Computed values

| compound | space group | functional | ΔE$_f$ [eV atom⁻¹] |
|---|---|---|---|
| RaMn$_2$O$_4$ | Cmmm, orthorhombic | r2SCAN meta-GGA | -2.12 |
| Mn$_2$CoGe$_2$ | Amm2, orthorhombic | r2SCAN meta-GGA | -0.15 |